| crystal | space group | theory | electron band mass [m₀] |
|---|---|---|---|
| O12 Rb2 Si1 Te3 | R-3m | r2SCAN | 0.34 |
| Li2 O6 Pb1 Rh2 | C2/m | r2SCAN | 0.88 |
| orthorhombic Y2W3O12 | Pbcn | r2SCAN | 1.70 |
| C30H34 | P-1 | r2SCAN+rVV10 | 2.80 |